First-principles data

[r²SCAN] rhombohedral ScZrMnCo3 (R3m, no. 160): shear elastic modulus = 53 GPa, modulus of elasticity in tension = 140 GPa
[r²SCAN] monoclinic Y15WO18(O2)7 (Cm, no. 8): shear elastic modulus = 54 GPa, modulus of elasticity in tension = 145 GPa
[r²SCAN] Pt2GeBi3 (P21): shear elastic modulus = 20 GPa, modulus of elasticity in tension = 57 GPa
[r²SCAN] hexagonal DyCuSi (P63/mmc, no. 194): shear elastic modulus = 63 GPa, modulus of elasticity in tension = 156 GPa
[r²SCAN] orthorhombic CaGe (Cmcm, no. 63): shear elastic modulus = 38 GPa, modulus of elasticity in tension = 91 GPa
[r²SCAN] CoCN2 (P63/mmc): shear elastic modulus = 39 GPa, modulus of elasticity in tension = 106 GPa
[r²SCAN+rVV10] Mg4Te3S (Pmn21): shear elastic modulus = 14 GPa, modulus of elasticity in tension = 38 GPa
[GGA-PBEsol] Ti2V2C3 (C2/m): shear elastic modulus = 156 GPa, modulus of elasticity in tension = 377 GPa
[r²SCAN] rhombohedral ScIn3Se6 (R3, no. 146): shear elastic modulus = 22 GPa, modulus of elasticity in tension = 60 GPa
[r²SCAN] orthorhombic LaAg (Pnma, no. 62): shear elastic modulus = 15 GPa, modulus of elasticity in tension = 41 GPa
[r²SCAN] trigonal Ti4MoCo (P3m1, no. 156): shear elastic modulus = 40 GPa, modulus of elasticity in tension = 109 GPa
[r²SCAN] trigonal Li3Ir2Al4 (P-3m1, no. 164): shear elastic modulus = 57 GPa, modulus of elasticity in tension = 145 GPa
[r²SCAN] hexagonal CoAl6Si2 (P-62m, no. 189): shear elastic modulus = 69 GPa, modulus of elasticity in tension = 169 GPa
[GGA-PBEsol] LuRu3B2 (P6/mmm): shear elastic modulus = 118 GPa, modulus of elasticity in tension = 305 GPa
[r²SCAN] orthorhombic Al8SnO14 (Pmc21, no. 26): shear elastic modulus = 62 GPa, modulus of elasticity in tension = 162 GPa
[r²SCAN+U+rVV10] triclinic Cu2VO3(AsO4) (P-1, no. 2): shear elastic modulus = 33 GPa, modulus of elasticity in tension = 83 GPa
[r²SCAN+rVV10] chalcopyrite copper aluminum disulfide: shear elastic modulus = 38 GPa, modulus of elasticity in tension = 100 GPa
[r²SCAN+rVV10] orthorhombic HfAsTe (Immm, no. 71): shear elastic modulus = 69 GPa, modulus of elasticity in tension = 167 GPa
[r²SCAN] Cu24Ti4Mo3ReSe32 (I-42m): shear elastic modulus = 23 GPa, modulus of elasticity in tension = 56 GPa
[r²SCAN+D4] HoSbTe3 (R3m): shear elastic modulus = 19 GPa, modulus of elasticity in tension = 48 GPa
[r²SCAN] rhombohedral Lu2CoRu3 (R-3m, no. 166): shear elastic modulus = 48 GPa, modulus of elasticity in tension = 131 GPa
[r²SCAN+rVV10] triclinic Cd3Bi4As2 (P-1, no. 2): shear elastic modulus = 11 GPa, modulus of elasticity in tension = 30 GPa
[r²SCAN] tetragonal Er2CuAl (P4/mmm, no. 123): shear elastic modulus = 43 GPa, modulus of elasticity in tension = 108 GPa
[r²SCAN+U] Sr2Cr2F10·H2O (Cmce): shear elastic modulus = 35 GPa, modulus of elasticity in tension = 90 GPa
[r²SCAN] cubic ScZr3O (Pm-3m, no. 221): shear elastic modulus = 61 GPa, modulus of elasticity in tension = 158 GPa
[r²SCAN+U] DyFeO3 (Pnma): shear elastic modulus = 92 GPa, modulus of elasticity in tension = 239 GPa
[r²SCAN+rVV10] monoclinic N4S4O2 (P21/c, no. 14): shear elastic modulus = 9 GPa, modulus of elasticity in tension = 22 GPa
[r²SCAN+U] monoclinic cobalt metaborate (C2/c, no. 15): shear elastic modulus = 104 GPa, modulus of elasticity in tension = 265 GPa
[r²SCAN] tetragonal ZrNi15Sb4 (P4/mmm, no. 123): shear elastic modulus = 73 GPa, modulus of elasticity in tension = 192 GPa
[r²SCAN] ZnHfN2 (P3m1): shear elastic modulus = 94 GPa, modulus of elasticity in tension = 243 GPa
[r²SCAN] tetragonal zirconium silicon telluride (P4/nmm, no. 129): shear elastic modulus = 34 GPa, modulus of elasticity in tension = 80 GPa
[r²SCAN] TiCrC2 (P63/mmc): shear elastic modulus = 192 GPa, modulus of elasticity in tension = 461 GPa